crystal & system & theory & remark & result \\
\hline
hydroxylated α-Al2O3(0001) surface with 5.1 terminal and 5.1 bridging OH groups per nm² & C atom (in C9H17N2Zr; bonded to 3 H and N; one of 4 alike) of the adsorbed product of the step O-H* + ZrCp(NMe2)3 → O-Zr(C5H5)(NMe2)2* + HNMe2, coverage 0.73 × 10¹⁴ cm⁻² & HSE06 ΔSCF on r²SCAN+rVV10 geometries & its lab check passed, but had no case like this; the product may have lower forms & C 1s BE (vs. E_vac of the adsorbate-free surface, one-point calibration to experiment) 291.70 eV \\
bare AlN(10-10) surface & C atom (bonded to 2 H, C and Ga, and to Al of the surface) of intact adsorbed GaEt3, coverage 1.08 × 10¹⁴ cm⁻² & PBEsol ΔSCF on r²SCAN+rVV10 geometries & its lab check passed, but had no case like this; at best metastable, as a reacted form is lower & C 1s BE (vs. E_vac of the adsorbate-free surface, one-point calibration to experiment) 289.15 eV \\
bare bixbyite In2O3(111) & C atom (bonded to 3 H and O) of intact adsorbed MeOH, coverage 0.56 per nm² & r²SCAN ΔSCF on r²SCAN+rVV10 geometries & - & C 1s BE (vs. E_vac of the adsorbate-free surface, one-point calibration to experiment) 291.99 eV \\
bare 4H-SiC(11-20) & surface C atom (bonded to 3 Si, and to Hf of the adsorbate; level with the adsorbate-free surface's top heavy atom) beside intact adsorbed Hf(NMe2)4, coverage 0.93 per nm² & PBEsol ΔSCF on r²SCAN+rVV10 geometries & its lab check passed, but had no case like this; partly dissociated, with a bond stretched by over 18% & C 1s BE (vs. E_vac of the adsorbate-free surface, one-point calibration to experiment) 288.17 eV; C 1s BE shift from the substrate signal 0.07 eV \\
p(2×2) asymmetric-dimer reconstruction of clean Ge(100) & C atom (in CH2; bonded to 2 H, and to 2 Ge of the surface) of reacted CH2 (inserted into a surface Ge-Ge bond), coverage 0.78 × 10¹⁴ cm⁻² & r²SCAN ΔSCF on r²SCAN+rVV10 geometries & other products may be lower & C 1s BE (vs. E_vac of the adsorbate-free surface, one-point calibration to experiment) 288.32 eV \\
hydroxylated rutile SnO2(110) slab, 4.7 terminal OH and 4.7 μ-OH per nm² & C atom (in C4H12N2Sn; bonded to 3 H and N; one of 4 alike) of the adsorbed product of the step O-H* + O-Sn(NMe2)3* → (O)2Sn(NMe2)2* + HNMe2 (earlier: Sn(NMe2)4 binds at O-H and loses NMe2 as HNMe2), coverage 0.78 × 10¹⁴ cm⁻² & r²SCAN ΔSCF on r²SCAN+rVV10 geometries & its lab check passed, but had no case like this; the product may have lower forms & C 1s BE (vs. E_vac of the adsorbate-free surface, one-point calibration to experiment) 291.24 eV \\
surface-hydroxylated anatase TiO2(001) (4.7 OH_t/nm²) & C atom (in CH3O; bonded to 3 H and O) of the adsorbed product of the step OH* + MeOH → OMe* + H2O, coverage 0.78 × 10¹⁴ cm⁻² & r²SCAN ΔSCF on r²SCAN+rVV10 geometries & the real surface's full reconstruction is left out; the product may have lower forms & C 1s BE (vs. E_vac of the adsorbate-free surface, one-point calibration to experiment) 291.66 eV \\
β-Si3N4(0001) surface with 6.0 NH2 and 6.0 NH groups per nm² & C atom (in a molecule with no bond to the surface; bonded to 3 H and C; one of 2 alike) of intact adsorbed Hf(MeCp)2Me(OMe), coverage 0.67 × 10¹⁴ cm⁻² & HSE06 ΔSCF on r²SCAN+rVV10 geometries & its lab check passed, but had no case like this & C 1s BE (vs. E_vac of the adsorbate-free surface, one-point calibration to experiment) 289.17 eV \\
Pt(111)-(2×2)-O (θ = 1/4, fcc sites) & C atom (in C9H9O3Ru; bonded to 3 C and Ru; one of 2 alike) of the adsorbed product of the step Ru(dmbd)(CO)3 → C9H9O3Ru* + H* (Ru(dmbd)(CO)3 dissociates at a C-H bond of one of the diene's methyls; dmbd = 2,3-dimethylbutadiene), coverage 0.94 × 10¹⁴ cm⁻² & r²SCAN ΔSCF on r²SCAN+rVV10 geometries & its lab check passed, but had no case like this; the program warned about the relaxation's electronic state; the product may have lower forms & EB(C 1s) (EF = 0, calibrated to one experimental line) 284.05 eV \\
α-cristobalite SiO2(101) with 4.9 single silanols per nm² & C atom (in a molecule with no bond to the surface; bonded to H and 2 C; one of 2 alike) of intact adsorbed Ni(acac)2, coverage 0.61 per nm² & r²SCAN ΔSCF on r²SCAN+rVV10 geometries & its lab check passed, but had no case like this & C 1s BE (vs. E_vac of the adsorbate-free surface, one-point calibration to experiment) 289.92 eV \\
uncovered (111) face of iridium & C atom (bonded to 3 H and C; one of 3 alike) of intact adsorbed tBuNH2, coverage 0.98 × 10¹⁴ cm⁻² & PBEsol ΔSCF on r²SCAN+rVV10 geometries & its lab check passed, but had no case like this & EB(C 1s) (EF = 0, calibrated to one experimental line) 284.28 eV \\
NH/TiN(111) (1 ML, bulk-continuation N sites) & C atom (in C9H21O3Ti; bonded to H, O and 2 C; one of 3 alike) of the adsorbed product of the step N-H* + Ti(OiPr)4 → N-Ti(OiPr)3* + iPrOH, coverage 1.08 × 10¹⁴ cm⁻² & PBEsol ΔSCF on r²SCAN+rVV10 geometries & its lab check passed, but had no case like this; an idealized termination; the product may have lower forms; the hole is probably overscreened in this small cell & EB(C 1s) (EF = 0, calibrated to one experimental line) 287.78 eV \\
amorphous HfO2 with 6.7 F per nm² & C atom (bonded to 2 H, C and Zn) of intact adsorbed ZnEt2, coverage 0.84 per nm² & r²SCAN ΔSCF on r²SCAN+rVV10 geometries & its lab check passed, but had no case like this; one small patch, and a learned potential made the glass; the surface is metastable, as it has a lower form; a bond of the surface opens & C 1s BE (vs. E_vac of the adsorbate-free surface, one-point calibration to experiment) 289.20 eV \\
uncovered (110) face of tungsten & C atom (in C5H4; bonded to H and 2 C, and to W of the surface; one of 2 alike) of the adsorbed product of the step C5H5* → C5H4* + H* (earlier: Cp is adsorbed alone), coverage 0.88 × 10¹⁴ cm⁻² & RPBE ΔSCF on r²SCAN+rVV10 geometries & its lab check passed, but had no case like this; the product may have lower forms & EB(C 1s) (EF = 0, calibrated to one experimental line) 284.72 eV \\
Si0.5Ge0.5(100) with Si–OH and Ge–H on every dimer, alternating sides along the dimer row & C atom (in C4H10Al; bonded to 3 H and C; one of 2 alike) of reacted AlEt3 (split into C4H11AlO (with OH from the slab, with no bond to the surface) and C2H5 (on Si)), coverage 0.82 × 10¹⁴ cm⁻² & HSE06 ΔSCF on r²SCAN+rVV10 geometries & its lab check passed, but had no case like this; one random arrangement of the alloy; other products may be lower & C 1s BE (vs. E_vac of the adsorbate-free surface, one-point calibration to experiment) 289.41 eV \\
bare Cu(110) & C atom (in C6H5CoO; bonded to H, 2 C and Co; one of 3 alike) of the adsorbed product of the step CoCp(CO)2 → Co(C5H5)(CO)* + CO*, coverage 0.93 per nm² & PBEsol ΔSCF on r²SCAN+rVV10 geometries & its lab check passed, but had no case like this; the product may have lower forms & EB(C 1s) (EF = 0, calibrated to one experimental line) 284.63 eV \\
p(2×2) asymmetric-dimer reconstruction of clean Si(100) & C atom (in C12H29N3Ta; bonded to 2 H, N and C; one of 4 alike) of reacted Ta(NtBu)(NEt2)3 (split into C12H29N3Ta (on Si) and C4H10N (on Si)), coverage 0.42 × 10¹⁴ cm⁻² & PBEsol ΔSCF on r²SCAN+rVV10 geometries & its lab check passed, but had no case like this; other products may be lower & C 1s BE (vs. E_vac of the adsorbate-free surface, one-point calibration to experiment) 291.35 eV \\
uncovered (110) face of tantalum & C atom (in C5O5W; bonded to O and W; one of 2 alike) of reacted W(CO)6 (split into C5O5W (on Ta) and CO (on Ta)), coverage 0.81 × 10¹⁴ cm⁻² & PBEsol ΔSCF on r²SCAN+rVV10 geometries & its lab check passed, but had no case like this; other products may be lower & EB(C 1s) (EF = 0, calibrated to one experimental line) 285.74 eV \\
amorphous Ta2O5 with 4.7 OH groups/nm² & C atom (in C6H15O3Ti; bonded to H, O and 2 C; one of 2 alike) of the adsorbed product of the step O-Ti(OiPr)3* + H2O → O-Ti(OH)(OiPr)2* + iPrOH (earlier: Ti(OiPr)4 binds at O-H and loses OiPr as iPrOH), coverage 0.79 × 10¹⁴ cm⁻² & PBEsol ΔSCF on r²SCAN+rVV10 geometries & its lab check passed, but had no case like this; one small patch, and a learned potential made the glass; the surface is metastable, as it has a lower form; the product may have lower forms & C 1s BE (vs. E_vac of the adsorbate-free surface, one-point calibration to experiment) 290.83 eV \\
pristine (-111) facet of m-ZrO2 & C atom (bonded to 3 H and In; C-In 2.16 Å) of intact adsorbed InMe3, coverage 0.75 × 10¹⁴ cm⁻² & r²SCAN ΔSCF on r²SCAN+rVV10 geometries & its lab check passed, but had no case like this & C 1s BE (vs. E_vac of the adsorbate-free surface, one-point calibration to experiment) 288.33 eV \\
uncovered (0001) face of ruthenium & C atom (in C3H9Si; bonded to 3 H and Si, and to Ru of the surface; one of 2 alike) of the adsorbed product of the step SiMe3(NMe2) → SiMe3* + NMe2*, coverage 0.99 × 10¹⁴ cm⁻² & r²SCAN ΔSCF on r²SCAN+rVV10 geometries & its lab check passed, but had no case like this; the product may have lower forms & EB(C 1s) (EF = 0, calibrated to one experimental line) 283.78 eV \\
amorphous InGaZnO4 with 6.9 OH groups/nm² & C atom (in C6H16HfN2; bonded to 3 H and C; 2.7 Å above the adsorbate-free surface's top heavy atom) of the adsorbed product of the step O-H* + O-Hf(NEtMe)3* → (O)2Hf(NEtMe)2* + HNEtMe (earlier: Hf(NEtMe)4 binds at O-H and loses NEtMe as HNEtMe), coverage 0.86 × 10¹⁴ cm⁻² & PBEsol ΔSCF on r²SCAN+rVV10 geometries & its lab check passed, but had no case like this; one small patch, and a learned potential made the glass; the surface is metastable, as it has a lower form; the product may have lower forms & C 1s BE (vs. E_vac of the adsorbate-free surface, one-point calibration to experiment) 290.25 eV \\
bare zinc-blende ZnS(110) & C atom (bonded to 3 H and C) of intact adsorbed EtSH, coverage 0.82 × 10¹⁴ cm⁻² & r²SCAN ΔSCF on r²SCAN+rVV10 geometries & its lab check passed, but had no case like this & C 1s BE (vs. E_vac of the adsorbate-free surface, one-point calibration to experiment) 290.59 eV \\
(2×1)-reconstructed bare diamond(100) surface with unbuckled dimers & C atom (bonded to 3 H and C; C-C 1.51 Å) of intact adsorbed acetylacetone (enol), coverage 0.99 × 10¹⁴ cm⁻² & HSE06 ΔSCF on r²SCAN+rVV10 geometries & at best metastable, as a reacted form is lower & C 1s BE (vs. E_vac of the adsorbate-free surface, one-point calibration to experiment) 289.71 eV; C 1s BE shift from the substrate signal -1.29 eV \\
hydroxylated wurtzite ZnO(0001) (5.6 bridging OH/nm²) & C atom (bonded to 3 H and N; one of 2 alike) of intact adsorbed HNMe2, coverage 0.92 × 10¹⁴ cm⁻² & HSE06 ΔSCF on r²SCAN+rVV10 geometries & the slab has an unscreened polarization field; the slab's own field lowers the top's lines by roughly 0.2 eV against the substrate's; a bond of the surface opens & C 1s BE (vs. E_vac of the adsorbate-free surface, one-point calibration to experiment) 289.86 eV \\
Mo(110)-(2×1)-O (θ = 1/2, 3-fold hollow sites) & C atom (bonded to 3 H and C; C-C 1.51 Å) of intact adsorbed Hf(NEtMe)4, coverage 0.55 × 10¹⁴ cm⁻² & r²SCAN ΔSCF on r²SCAN+rVV10 geometries & its lab check passed, but had no case like this; at best metastable, as a reacted form is lower & EB(C 1s) (EF = 0, calibrated to one experimental line) 284.19 eV \\
bare Co(0001) & C atom (bonded to 3 H and C; 2.7 Å above the adsorbate-free surface's top heavy atom) of intact adsorbed AlEt3, coverage 1.19 per nm² & r²SCAN ΔSCF on r²SCAN+rVV10 geometries & its lab check passed, but had no case like this; partly dissociated, with a bond stretched by over 18%; at best metastable, as a reacted form is lower & EB(C 1s) (EF = 0, calibrated to one experimental line) 284.35 eV \\
bare θ-TaN(0001), ending in Ta & C atom (in C2H3O; bonded to 3 H and C) of reacted acetic acid (split into C2H3O (on Ta), O (on Ta) and H (on Ta)), coverage 1.12 × 10¹⁴ cm⁻² & RPBE ΔSCF on r²SCAN+rVV10 geometries & its lab check passed, but had no case like this; the surface is metastable, as it has a lower form; other products may be lower & EB(C 1s) (EF = 0, calibrated to one experimental line) 284.78 eV \\
bare MgO(100) & C atom (bonded to 2 F and C) of intact adsorbed hexafluorobutadiene, coverage 0.71 per nm² & r²SCAN ΔSCF on r²SCAN+rVV10 geometries & its lab check passed, but had no case like this; at best metastable, as a reacted form is lower; less sure, as electrons probably drifted into a level that the hole pulls down & C 1s BE (vs. E_vac of the adsorbate-free surface, one-point calibration to experiment) 294.01 eV \\
bare Rh(111) & C atom (bonded to 3 H and N; one of 6 alike) of intact adsorbed Al(NMe2)3, coverage 1.01 per nm² & r²SCAN ΔSCF on r²SCAN+rVV10 geometries & its lab check passed, but had no case like this & EB(C 1s) (EF = 0, calibrated to one experimental line) 285.39 eV \\
uncovered (111) face of aluminum & C atom (in C11H10Co2O5; bonded to 2 C and 2 Co) of the adsorbed product of the step CCTBA → CO* + C11H10Co2O5* (CCTBA dissociates at its Co-C bond), coverage 0.91 × 10¹⁴ cm⁻² & RPBE ΔSCF on r²SCAN+rVV10 geometries & its lab check passed, but had no case like this; the product may have lower forms; a charge-transfer final state, so the main line may lie higher & EB(C 1s) (EF = 0, calibrated to one experimental line) 284.26 eV \\
hydroxylated hexagonal La2O3(0001) with a surface OH concentration of 10.0 × 10¹⁴ cm⁻² & C atom (in C2H6Al; bonded to 3 H and Al; one of 2 alike) of the adsorbed product of the step O-H* + AlMe3 → O-AlMe2* + CH4, coverage 0.83 × 10¹⁴ cm⁻² & r²SCAN ΔSCF on r²SCAN+rVV10 geometries & its lab check passed, but had no case like this; one of several forms of this termination; the surface is metastable, as it has a lower form; the product may have lower forms; a little less sure, as it converged slowly & C 1s BE (vs. E_vac of the adsorbate-free surface, one-point calibration to experiment) 287.24 eV \\